DFT results

Task: estimate the r²SCAN result for orthorhombic osmium diboride (space group Pmmn).
Answer: vib. free energy (50 K) 87 meV/atom, vib. free energy (100 K) 86 meV/atom, vib. free energy (200 K) 79 meV/atom, vib. free energy (298 K) 67 meV/atom, vib. free energy (600 K) -3 meV/atom and vib. free energy (1000 K) -147 meV/atom

Q: What does r²SCAN give for FeMoSi (space group F-43m) (at a temperature of 300 K)?
A: The lattice thermal conductivity (k<sub>L</sub>) is 39 W/(m·K), the lattice thermal conductivity κ<sub>pure</sub> of isotopically pure material is 44 W/(m·K), the lattice thermal conductivity at a grain size of 100 nm is 21 W/(m·K), the lattice thermal diffusivity α<sub>L</sub> is 15 mm²/s, the heat capacity at constant volume (C<sub>v</sub>) is 2.55 MJ/(m³ K) and the mode-heat-capacity-weighted average anharmonic linewidth as a percentage of frequency is 0.35.

Q: What does r²SCAN give for Cu<sub>2</sub>Mg<sub>2</sub>Ca<sub>3</sub>As<sub>4</sub> (space group P-3m1) (at a temperature of 600 K)?
A: The percentage ratio of third-order to harmonic forces under classical thermal sampling is 28, the percentage share of four-phonon interactions in the scattering of heat-conducting phonons is 12 and the coherence contribution to lattice thermal conductivity in percent is 11.

Task: estimate the r²SCAN result for LiGaSe<sub>2</sub> (lithium gallium selenide) (space group Pna2<sub>1</sub>) (remark: signs depend on the cell's orientation).
Answer: linear electrooptic coefficient r33 (electronic only) -2.75 pm/V, linear electrooptic coefficient r23 (electronic only) 1.18 pm/V, linear electrooptic coefficient r51 (electronic only) 1.22 pm/V, linear electrooptic coefficient r42 (electronic only) 1.12 pm/V and linear electrooptic coefficient r13 (electronic only) 1.22 pm/V

Task: estimate the r²SCAN+SOC result for electrons as charge carriers in AlSr<sub>3</sub>HO<sub>4</sub> (space group I4/mcm).
Answer: thermopower S with 1e+18 carriers/cm³ at 300 K -617 uV/K, thermopower S with 1e+19 carriers/cm³ at 300 K -421 uV/K, thermopower S with 1e+20 carriers/cm³ at 300 K -239 uV/K and thermopower S with 1e+21 carriers/cm³ at 300 K -105 uV/K

Task: estimate the r²SCAN+U result for CuNi2TeO6 (space group No. 1).
Answer: highest phonon frequency ω<sub>max</sub> 719 1/cm, highest LO phonon frequency at Γ 719 1/cm, phonon band center 363 1/cm, Debye temp. (from avg. phonon frequency) 697 K, width of the widest forbidden frequency range between phonon bands 13 1/cm and zero-point energy (ZPE) 67.6 meV/atom

Q: What does HSE06+SOC give for electrons as charge carriers in matlockite-type barium hydride chloride?
A: The thermopower S with 1e+18 carriers/cm³ at 600 K is -508 uV/K, the thermopower S with 1e+19 carriers/cm³ at 600 K is -312 uV/K and the thermopower S with 1e+20 carriers/cm³ at 600 K is -134 uV/K.

Task: estimate the r²SCAN+U result for GaFeAg<sub>2</sub>O<sub>4</sub> (space group P-3m1).
Answer: √⟨u²⟩ per Cartesian component for Ag at 0 K 0.040 Å, √⟨u²⟩ per Cartesian component for Fe at 0 K 0.040 Å, √⟨u²⟩ per Cartesian component for Ga at 0 K 0.036 Å and √⟨u²⟩ per Cartesian component for O at 0 K 0.052 Å

Task: estimate the r²SCAN result for monoclinic Dy2O3 (space group C2/m).
Answer: √⟨u²⟩ per Cartesian component for Dy at 0 K 0.030 Å and √⟨u²⟩ per Cartesian component for O at 0 K 0.056 Å

Task: estimate the r²SCAN and r²SCAN+rVV10 result for SmKS<sub>2</sub> (space group R-3m).
Answer: static ε<sub>r</sub> 11.7

Q: What does r²SCAN+rVV10 give for Th(NO<sub>3</sub>)<sub>2</sub>(OH)<sub>2</sub>·2H<sub>2</sub>O (space group C2/c)?
A: The first moment of the normalized thorium partial phonon density of states is 117 1/cm, the first moment of the normalized nitrogen partial phonon density of states is 942 1/cm, the first moment of the normalized hydrogen partial phonon density of states is 1663 1/cm and the first moment of the normalized oxygen partial phonon density of states is 451 1/cm.

Q: What does HSE06+SOC give for electrons in CaAuScSe3 (space group P21/m)?
A: The thermopower S with 1e+18 carriers/cm³ at 600 K is -39 uV/K, the thermopower S with 1e+19 carriers/cm³ at 600 K is -189 uV/K and the thermopower S with 1e+20 carriers/cm³ at 600 K is -112 uV/K.

Task: estimate the r²SCAN+SOC result for holes in NdCuOTe (space group P4/nmm).
Answer: maximum power factor divided by relaxation time at 300 K with a Seebeck coefficient magnitude of at least 100 μV/K 4.8 ×10¹⁰ W/(m K² s) and maximum power factor divided by relaxation time at 600 K with a Seebeck coefficient magnitude of at least 100 μV/K 17 ×10¹⁰ W/(m K² s)

Task: estimate the r²SCAN+SOC result for holes in ZnIn3AsTe4 (space group P1) (remark: The undoped crystal's own electrons and holes change the coefficient by 10 μV/K or more up to 10¹⁸ per cm³ at 900 K, and the second set's often at heavier doping and lower temperature too. Those values hang on the gap, and on giving electrons and holes the same relaxation time. r2SCAN usually makes a gap too narrow. HSE06 gives these bands a gap of 1.20 eV).
Answer: thermopower S with 1e+18 carriers/cm³ at 600 K 554 uV/K, thermopower S with 1e+19 carriers/cm³ at 600 K 358 uV/K, thermopower S with 1e+20 carriers/cm³ at 600 K 177 uV/K and thermopower S with 1e+21 carriers/cm³ at 600 K 58 uV/K

Q: What does HSE06+SOC give for electrons as charge carriers in BPSe<sub>4</sub> (space group I-4)?
A: The peak relaxation-time-normalized power factor at 300 K is 4.4 ×10¹⁰ W/(m K² s), the peak relaxation-time-normalized power factor at 600 K is 11 ×10¹⁰ W/(m K² s) and the peak relaxation-time-normalized power factor at 900 K is 19 ×10¹⁰ W/(m K² s).

Task: estimate the PBEsol+SOC result for TaW7 (space group P4/mmm).
Answer: superconducting Tc (mu* = 0.10) 0.00 K and superconducting Tc (mu* = 0.16) 0.00 K

Task: estimate the r²SCAN result for ULi<sub>4</sub>O<sub>5</sub> (space group I4/m).
Answer: vib. free energy (50 K) 62 meV/atom, vib. free energy (100 K) 61 meV/atom, vib. free energy (200 K) 53 meV/atom, vib. free energy (298 K) 37 meV/atom, vib. free energy (600 K) -49 meV/atom and vib. free energy (1000 K) -220 meV/atom

Q: What does r²SCAN+rVV10 give for SnGa<sub>4</sub>Ba<sub>4</sub>Se<sub>12</sub> (space group P-42<sub>1</sub>c)?
A: The isochoric specific heat capacity (298 K) is 0.265 J/g·K.

Task: estimate the r²SCAN result for PtSi<sub>3</sub>As<sub>2</sub> (space group P1) (remark: signs depend on the cell's orientation).
Answer: EO coefficient r42 -0.29 pm/V, EO coefficient r33 0.27 pm/V, EO coefficient r31 0.14 pm/V, EO coefficient r53 0.13 pm/V, EO coefficient r13 -0.09 pm/V and EO coefficient r51 -0.02 pm/V

Task: estimate the HSE06+SOC result for electrons in Ag2HgGeTe4 (space group I-4).
Answer: thermopower S with 1e+18 carriers/cm³ at 600 K -223 uV/K, thermopower S with 1e+19 carriers/cm³ at 600 K -116 uV/K and thermopower S with 1e+20 carriers/cm³ at 600 K -100 uV/K

Task: estimate the HSE06+SOC result for hole carriers in PdCaF<sub>4</sub> (space group I4/mcm) (remark: The holes are so heavy that they may hop rather than move in bands, which the calculation assumes).
Answer: thermopower S with 1e+18 carriers/cm³ at 900 K 863 uV/K, thermopower S with 1e+19 carriers/cm³ at 900 K 665 uV/K, thermopower S with 1e+20 carriers/cm³ at 900 K 466 uV/K and thermopower S with 1e+21 carriers/cm³ at 900 K 265 uV/K

Task: estimate the r²SCAN+rVV10 result for MgSrBaAsP (space group Cmc2<sub>1</sub>).
Answer: root-mean-square displacement of barium atoms along a at 298 K 0.101 Å, root mean square displacement (RMSD) of Ba along the crystallographic b axis at 298 K 0.102 Å, rms displacement of Ba along c at 298 K 0.124 Å, root-mean-square displacement of strontium atoms along a at 298 K 0.094 Å, root mean square displacement (RMSD) of Sr along the crystallographic b axis at 298 K 0.112 Å and rms displacement of Sr along c at 298 K 0.092 Å

Task: estimate the r²SCAN result for LiNbO3-type LiOsO3 (space group R3c) (at 600 K).
Answer: a-axis lattice thermal conductivity of a single 100 nm grain 5.3 W/(m·K), lattice thermal conductivity along the b axis within a single 100 nm grain 5.3 W/(m·K) and lattice thermal conductivity along the c axis within a single 100 nm grain 7.0 W/(m·K)

Task: estimate the r²SCAN result for the La 3d XPS peak of Ga<sub>6</sub>PdLa (space group P4/mmm) (reference: fcc lanthanum, in space group 225).
Answer: binding energy shift ΔE<sub>B</sub> 0.02 eV, ΔBE (initial-state contribution) 0.12 eV and final-state contribution to the CLS -0.11 eV

Task: estimate the r²SCAN result for MgBa<sub>2</sub>H<sub>6</sub> (space group P-3m1) (at a temperature of 300 K).
Answer: a-axis lattice thermal conductivity of a single 100 nm grain 3.2 W/(m·K), lattice thermal conductivity along the b axis within a single 100 nm grain 3.2 W/(m·K) and lattice thermal conductivity along the c axis within a single 100 nm grain 4.1 W/(m·K)

Task: estimate the r²SCAN+rVV10 result for ThP<sub>2</sub>S<sub>6</sub> (space group P4<sub>2</sub>/m) (at a temperature of 300 K).
Answer: lattice thermal conductivity (k<sub>L</sub>) 1.9 W/(m·K), lattice thermal conductivity κ<sub>pure</sub> of isotopically pure material 1.9 W/(m·K), lattice thermal conductivity at a grain size of 100 nm 1.2 W/(m·K), lattice thermal diffusivity α<sub>L</sub> 1.4 mm²/s, heat capacity at constant volume (C<sub>v</sub>) 1.34 MJ/(m³ K) and mode-heat-capacity-weighted average anharmonic linewidth as a percentage of frequency 1.9

Task: estimate the r²SCAN result for TcSrO<sub>3</sub> (space group Pnma) (at a temperature of 600 K).
Answer: a-axis lattice thermal conductivity of a single 100 nm grain 2.6 W/(m·K), lattice thermal conductivity along the b axis within a single 100 nm grain 2.3 W/(m·K) and lattice thermal conductivity along the c axis within a single 100 nm grain 2.5 W/(m·K)

Task: estimate the HSE06+SOC result for holes in MgAlO(PO4) (space group P21/c) (remark: The holes are so heavy that they may hop rather than move in bands, which the calculation assumes).
Answer: peak relaxation-time-normalized power factor at 300 K 9.2 ×10¹⁰ W/(m K² s), peak relaxation-time-normalized power factor at 600 K 12 ×10¹⁰ W/(m K² s) and peak relaxation-time-normalized power factor at 900 K 13 ×10¹⁰ W/(m K² s)

Q: What does r²SCAN+rVV10 give for AgLaSrTe<sub>2</sub>Se (space group Cmcm) (at a temperature of 300 K)?
A: The a-axis lattice thermal conductivity is 1.8 W/(m·K), the lattice thermal conductivity along [010] is 1.1 W/(m·K) and the c-axis phonon thermal conductivity k<sub>ph</sub> is 1.2 W/(m·K).

Task: estimate the r²SCAN+U and HSE06 result for Ni<sub>2</sub>CuAsO<sub>6</sub> (space group R3).
Answer: stiffness matrix element C<sub>15</sub> 0.6 GPa

Task: estimate the r²SCAN+SOC result for electrons in K3Y(BO3)2 (space group Pnnm).
Answer: thermopower S with 1e+18 carriers/cm³ at 300 K -423 uV/K, thermopower S with 1e+19 carriers/cm³ at 300 K -231 uV/K and thermopower S with 1e+20 carriers/cm³ at 300 K -78 uV/K

Q: What does r²SCAN give for δ′-strontium metasilicate (at a temperature of 600 K)?
A: The median MFP of heat-carrying phonons is 11 nm, the median v<sub>g</sub> of heat-carrying phonons is 3.0 km s⁻¹ and the median τ of heat-carrying phonons is 3.3 ps.